* Ti(CH$_3$NCH$_2$)/γ-TiAl(110) (Al-terminated): rev-vdW-DF2 shortest bond from adsorbate Ti to surface Ti 2.45 Å, shortest bond from adsorbate Ti to surface Al 2.66 Å, shortest bond from adsorbate C to surface Al 2.21 Å, shortest bond from adsorbate N to surface Al 1.96 Å, Ti-C bond length within the adsorbate 2.22 Å, longest C-H bond length within the adsorbate 1.11 Å
* Ti atom adsorbed on the Al-terminated Al$_3$Ti(110) surface: rev-vdW-DF2 shortest bond from adsorbate Ti to surface Ti 2.40 Å, shortest bond from adsorbate Ti to surface Al 2.77 Å